We ran LC-ωPBE-D3(BJ)/SMD//B3LYP-D4 on the reaction SiF$_{3}$(NHBH$_{2}$) + HF → BH$_{2}$(NH$_{2}$) + SiF$_{4}$ in aqueous solution (undissociated molecules at 1 mol/L in pure water, no explicit solvent) (remark: checked against only a few measurements; the continuum hydrates HF too weakly) and found that its reaction Gibbs energy Δ$_{r}$G at 25 °C is -62.8 kJ/mol. When the aqueous reaction H3PO4 + C6H10O3Si2 (SMILES O[Si](O)(O[SiH3])c1ccccc1) → C6H9O6PSi (SMILES O=P(O)(O)O[Si](O)(O)c1ccccc1) + SiH3(OH) (undissociated molecules at 1 mol/L in pure water, no explicit solvent) is calculated with ωB97M-V/C-PCM//B3LYP-D4 (remark: checked against only a few measurements), the reaction Gibbs energy Δ$_{r}$G at 25 °C is 12.2 kJ/mol.